NbV3C4 (Pm-3m, no. 221) by PET-OMAD-S (machine-learned potential) -> enthalpy of formation -0.49 eV/atom
AlY2LuO6 (P3m1, no. 156) by DFT-PBEsol -> enthalpy of formation -3.26 eV/atom
Pt2Mo-type MoNi2 by DFT-r2SCAN -> enthalpy of formation -0.04 eV/atom
NbRuFe4 (F-43m, no. 216) by WC (remark: doubtful: it includes the strain energy of another functional's geometry) -> enthalpy of formation -0.03 eV/atom